Computed values

crystal & system & theory & remark & Eth for recoil ejection [eV] & ratio of threshold recoil energy to frozen-atom removal energy \\
\hline
initially bare W(110), then modified (added H: 3.5 per nm²) & recoil ejection of H from the surface, kick along the outward normal to the H atom, which has 3 H-W bonds to the surface and is outermost, 0.85 nm² cell at 0 K & r2SCAN molecular dynamics & this method missed its lab check on differences between elements' cohesive energies & 3.26 & 1.01 \\
H-terminated Si(111) (initially one H per surface Si) with 2.6 H atoms per nm² replaced by F & recoil ejection of SiF from the surface, center-of-mass impulse on SiF along the outward normal, with its Si atom 1.62 Å below the highest atom and 3 Si-Si bonds to the substrate, cell area 1.15 nm², T = 0 K & r2SCAN molecular dynamics & this method missed its lab check on differences between elements' cohesive energies; the threshold for a recoil of one of its atoms alone could be quite different & 7.48 & 1.19 \\
amorphous SiO2 with 2.1 OSiMe3 and 2.1 OH per nm² & recoil ejection of CH3 from the surface, recoil group: whole CH3, direction: outward normal, surface attachment: 1 C-Si bond, depth of group's C below highest atom: 0.92 Å, cell: 1.45 nm², temperature: 0 K & r2SCAN molecular dynamics & not checked against measurements; a learned potential made the glass; the threshold for a recoil of one of its atoms alone could be quite different & 4.83 & 1.13 \\
(111)-oriented copper with 4.6 × 10¹⁴ bromine atoms/cm² added to its bare surface & recoil ejection of Br from the surface, Br knocked outward at 0° to the surface normal, starting 0.01 Å below the highest atom, 3 Br-Cu bonds to the substrate, 0.66 nm² supercell at 0 K & r2SCAN molecular dynamics & this method missed its lab check on differences between elements' cohesive energies & 3.45 & 1.06 \\